First-principles data

At the PBEsol level, WAg(110) in Cmme, orthorhombic (10.3 Å thin film) shows a vacuum work function of 4.47 eV.

At the rev-vdW-DF2 level, a sheet of NpO2F2 in R-3m (1 layer) (remark: doubtful) shows a vacuum work function of 7.30 eV.

According to PBEsol, Nb2PtGa3(10-10) in P6_3/mmc, hexagonal (4.5 Å thin film) has a vacuum work function of 4.24 eV.

At the HSE12 level, Fe4Pd5(110) in I4/mmm, tetragonal (11.3 Å thin film) (remark: doubtful: the cells may be in different spin or electronic states, so their differences needn't come from the stated change) shows a vacuum work function of 4.19 eV.

At the r²SCAN+SOC level, AuCu2(110) in I4/mmm, tetragonal (10.8 Å thin film) shows a vacuum work function of 4.98 eV.

According to r²SCAN+SOC, Br on the Se site in a sheet of NbWS3Se (1 in every 6 substituted) (remark: doubtful) has a vacuum work function of 5.92 eV.

At the PBEsol level, the (11-20) surface of ZrNb2WN4 in P3m1 (7.4 Å film) shows a vacuum work function of 3.97 eV.

According to SCAN+rVV10, Ni3Au2CuSn6(11-20) in P-31m, trigonal (10.6 Å thin film) has a vacuum work function of 4.55 eV.

According to r2SCAN, a (010)-oriented film of Y2Ni2Sn (about 11 Å thick, with platinum in place of the outermost nickel) has a vacuum work function of 3.92 eV.

According to HSE06, CoPt4Ni(101) in P4/mmm, tetragonal (10.5 Å thin film) has a vacuum work function of 4.81 eV.

At the LDA level, a sheet of Sn3Se4 shows a vacuum work function of 5.38 eV.

At the LDA level, Ta4Rh(110) in I4/m, tetragonal (10.1 Å thin film) shows a vacuum work function of 3.61 eV.